First-principles data

alpha-quartz silicon dioxide, F_O-H_i complex, charge +1, spin 1/2, about C1 symmetry, nucleus: Si with 3 O at 1.57 to 1.59 Å and 1 F at 1.79 Å, 1.98 Å from the atom with the most spin
functional: DD-PBE0 on HSE06 geometries
remark: this charge is never the stable one
∫(ρ↑ − ρ↓) dV over the atom's Voronoi cell: 0.014 electrons

4H-SiC in P63mc, Cl on C's site next to interstitial H, 4H polytype, charge -1, spin 1/2, on the hexagonal site of C, about C1 symmetry, nucleus: Si with 3 C at 1.83 to 1.84 Å, 1 Cl at 2.47 Å and 2 Si at 2.64 Å, with the most spin
functional: DD-PBE0 on HSE06 geometries
∫(ρ↑ − ρ↓) dV over the atom's Voronoi cell: 0.294 electrons

silicon, Y_i defect, charge +1, spin 1, about C3v symmetry, nucleus: Si with 4 Si at 2.31 to 2.55 Å and 1 Y at 2.57 Å, 2.57 Å from the atom with the most spin, mean of 3 alike
functional: DFT-HSE06
remark: the ground state is unsure
∫(ρ↑ − ρ↓) dV over the atom's Voronoi cell: 0.048 electrons
integrated s spin density inside the atomic PAW sphere: 0.008 electrons
net p-electron spin within the atom's projector augmented-wave sphere: -0.003 electrons
integrated d spin density inside the atomic PAW sphere: 0.009 electrons

monoclinic hafnia in P2_1/c, Cr_Hf defect, charge -2, spin 2, about C1 symmetry, nucleus: Cr with 4 O at 1.98 to 2.13 Å, part of the defect and with the most spin
functional: DD-PBE0 on HSE06 geometries
∫(ρ↑ − ρ↓) dV over the atom's Voronoi cell: 3.703 electrons